Calculated properties

diamond-cubic Ge (No. 227), In–vacancy complex (In_Ge–Va_Ge), at the measured lattice, charge 0, spin 1/2, about C2h symmetry, nucleus: Ge with 3 Ge at 2.46 to 2.50 Å and 1 In at 2.87 Å, with the most spin, mean of 2 alike by HSE06 (remark: probably depends on the cell's size; sensitive to the k-mesh; rough, as it's sensitive to the k-mesh; the isotropic part lacks core polarization) → ⁷³Ge hyperfine principal value A1 (ordered by increasing magnitude) -89.7 MHz, ⁷³Ge A-tensor principal component (second largest in magnitude) -90.1 MHz, germanium-73 hyperfine interaction along the principal axis of strongest coupling -113 MHz